Simulation summary

We ran WC on IrMo [P4/mmm] and found that its density of states N(E) averaged over approximately E$_{F}$ ± 0.2 eV is 0.529 states/eV per atom and its average Fermi velocity is 7.205 10⁵ m/s.
We ran LDA on SnCuPdZn [I$\bar{4}$m2] and found that its density of states N(E) averaged over approximately E$_{F}$ ± 0.2 eV is 0.282 states/eV per atom and its average Fermi velocity is 8.004 10⁵ m/s.
When PdLaGe$_{2}$Si [I4mm] (-2% biaxial strain parallel to (100)) is calculated with r2SCAN, the density of states N(E) averaged over approximately E$_{F}$ ± 0.2 eV is 0.261 states/eV per atom and the average in-plane stress (tensile positive) is -3.221 GPa.
When Ga$_{2}$FeTe$_{4}$ [P$\bar{4}$2m] is calculated with optB88-vdW (remark: not the ground state), the density of states N(E) averaged over approximately E$_{F}$ ± 0.2 eV is 0.408 states/eV per atom, the spin polarisation near the Fermi level is -45.37 % and the largest on-site spin moment is 3.099 μ_B.
When Al$_{3}$CuIr$_{2}$Y$_{3}$ [P$\bar{6}$2m] (in the Y$_{3}$Ni$_{2}$CuAl$_{3}$ lattice) is calculated with r²SCAN+rVV10, the density of states N(E) averaged over approximately E$_{F}$ ± 0.2 eV is 0.484 states/eV per atom.
When Al$_{6}$ZnCa$_{2}$ [C2/m] is calculated with optPBE-vdW, the density of states N(E) averaged over approximately E$_{F}$ ± 0.2 eV is 0.379 states/eV per atom.
We ran r²SCAN+SOC on indium mononitride (InN) [P$\bar{6}$m2] and found that its density of states N(E) averaged over approximately E$_{F}$ ± 0.2 eV is 0.104 states/eV per atom.
When AgSr$_{2}$ [Pnnm] (under 1 GPa) is calculated with AM05, the density of states N(E) averaged over approximately E$_{F}$ ± 0.2 eV is 0.624 states/eV per atom.
We ran HSEsol on ZnPt$_{2}$Ba$_{2}$ [R$\bar{3}$m] (in the Ba$_{2}$Rh$_{2}$Zn lattice) and found that its density of states N(E) averaged over approximately E$_{F}$ ± 0.2 eV is 0.437 states/eV per atom.
We ran LDA on AlMn$_{3}$Cr$_{2}$ [P4/mmm] (under biaxial strain of +3% in the (001) plane, other dimensions fixed) and found that its density of states N(E) averaged over approximately E$_{F}$ ± 0.2 eV is 0.781 states/eV per atom, its energy relative to the unstrained structure is 36.95 meV atom⁻¹ and its average in-plane stress (tensile positive) is 17.26 GPa.
When ScZrIr2 [Cmmm] is calculated with optB88-vdW, the density of states N(E) averaged over approximately E$_{F}$ ± 0.2 eV is 0.632 states/eV per atom and the average Fermi velocity is 4.865 10⁵ m/s.
When AlZnMoTi [Pmmm] (in the TiMoAuAl lattice) is calculated with optB88-vdW, the density of states N(E) averaged over approximately E$_{F}$ ± 0.2 eV is 0.552 states/eV per atom and the average Fermi velocity is 4.086 10⁵ m/s.
When rutile MoO2 [P42/mnm] (+2.4% shear strain between [110] and [001]) is calculated with optB88-vdW, the density of states N(E) averaged over approximately E$_{F}$ ± 0.2 eV is 0.435 states/eV per atom, the spin polarisation near the Fermi level is 36.74 % and the largest on-site spin moment is 1.798 μ_B.
We ran r2SCAN on CdIrSr$_{2}$ [Cm] (+2.25% biaxial strain parallel to (001)) and found that its density of states N(E) averaged over approximately E$_{F}$ ± 0.2 eV is 0.683 states/eV per atom, its average Fermi velocity is 4.184 10⁵ m/s, its energy relative to the unstrained structure is 11.56 meV atom⁻¹ and its average in-plane stress (tensile positive) is 2.188 GPa.
When VW$_{3}$NbC$_{5}$ [P3m1] is calculated with HISS, the density of states N(E) averaged over approximately E$_{F}$ ± 0.2 eV is 0.357 states/eV per atom.
When Pd$_{2}$ZrSr [P4/mmm] is calculated with r2SCAN, the density of states N(E) averaged over approximately E$_{F}$ ± 0.2 eV is 0.624 states/eV per atom.
When ZnPd$_{6}$Y [P4/mmm] is calculated with HSE06, the density of states N(E) averaged over approximately E$_{F}$ ± 0.2 eV is 0.619 states/eV per atom.
We ran TASK on NbIr3 [Pm-3m] (+2.25% biaxial strain in the (001) plane, other dimensions held) and found that its density of states N(E) averaged over approximately E$_{F}$ ± 0.2 eV is 0.352 states/eV per atom and its average Fermi velocity is 6.600 10⁵ m/s.
When Ga$_{2}$Cu$_{2}$ZrSc [P$\bar{6}$m2] is calculated with BEEF-vdW, the density of states N(E) averaged over approximately E$_{F}$ ± 0.2 eV is 0.717 states/eV per atom.
When YCuIn [C2/m] is calculated with vdW-DF2, the density of states N(E) averaged over approximately E$_{F}$ ± 0.2 eV is 0.706 states/eV per atom.
When HgP$_{2}$ [I4$_{1}$22] is calculated with SOGGA, the density of states N(E) averaged over approximately E$_{F}$ ± 0.2 eV is 0.071 states/eV per atom.
We ran MS2 on Ga$_{3}$B$_{2}$NAs$_{4}$ [R3m] (in the Ga$_{3}$B$_{2}$NP$_{4}$ lattice) and found that its density of states N(E) averaged over approximately E$_{F}$ ± 0.2 eV is 0.068 states/eV per atom.
When Ni$_{2}$HfSi$_{2}$ [I4/mmm] (in the TiNi$_{2}$Si$_{2}$ lattice) is calculated with HISS, the density of states N(E) averaged over approximately E$_{F}$ ± 0.2 eV is 0.351 states/eV per atom.
When Al$_{3}$InNSb$_{3}$ [R3m] is calculated with HSE06, the density of states N(E) averaged over approximately E$_{F}$ ± 0.2 eV is 0.219 states/eV per atom.
We ran r²SCAN+SOC on CrB-type zirconium monosilicide (+1.2% uniaxial strain parallel to [010]) and found that its density of states N(E) averaged over approximately E$_{F}$ ± 0.2 eV is 0.271 states/eV per atom, its average Fermi velocity is 5.137 10⁵ m/s, its energy relative to the unstrained structure is 2.393 meV atom⁻¹ and its uniaxial stress (+ tensile, − compressive) is 3.579 GPa.
When Rh$_{2}$WMg [P4/mmm] is calculated with WC, the density of states N(E) averaged over approximately E$_{F}$ ± 0.2 eV is 0.637 states/eV per atom, the average Fermi velocity is 5.178 10⁵ m/s, the Hill-averaged shear modulus G$_{H}$ is 101.3 GPa, the Young's modulus (Voigt–Reuss–Hill average) is 255.3 GPa, the elastic tensor component C$_{11}$ is 355.1 GPa and the elastic tensor component C$_{12}$ is 87.10 GPa.
We ran LDA on Ir$_{2}$RuSi$_{2}$ [P$\bar{3}$m1] and found that its density of states N(E) averaged over approximately E$_{F}$ ± 0.2 eV is 0.535 states/eV per atom.
We ran LDA on η-Sn$_{4}$Au [Ccce] (+3% uniaxial strain parallel to [100]) and found that its density of states N(E) averaged over approximately E$_{F}$ ± 0.2 eV is 0.482 states/eV per atom.
We ran PBEsol+SOC on TaLaSbO [P4/nmm] and found that its density of states N(E) averaged over approximately E$_{F}$ ± 0.2 eV is 0.574 states/eV per atom.
We ran r2SCAN on CuPd$_{2}$Pt [Cmmm] and found that its density of states N(E) averaged over approximately E$_{F}$ ± 0.2 eV is 0.950 states/eV per atom, its average Fermi velocity is 3.959 10⁵ m/s, its intraband plasma frequency ω$_{p}$ (isotropic average) is 6.814 eV and its direction-averaged ρλ is 6.148 10⁻¹⁶ Ω m².
We ran r2SCAN on HfTiIr2Ag2Ga2 [P-4m2] (on the lattice of HfTiIr2Cu2Ga2) and found that its density of states N(E) averaged over approximately E$_{F}$ ± 0.2 eV is 0.607 states/eV per atom.
We ran PBEsol on ZnPdLaGe$_{2}$ [I$\bar{4}$m2] (+1% biaxial strain parallel to (110)) and found that its density of states N(E) averaged over approximately E$_{F}$ ± 0.2 eV is 0.250 states/eV per atom, its energy relative to the unstrained structure is 1.971 meV atom⁻¹ and its average in-plane stress (tensile positive) is 1.681 GPa.